Simulation summary

[r2SCAN+rVV10] Sn(NMe2)4 adsorbed on α-cristobalite SiO2(101) with 4.9 F per nm², coverage 0.61 per nm², intact: shortest adsorbate–surface N–Si distance = 1.99 Å, largest change in Sn-N bond length on adsorption = 0.131 Å, largest change in C-N bond length on adsorption = 0.038 Å, largest change in C-H bond length on adsorption = -0.011 Å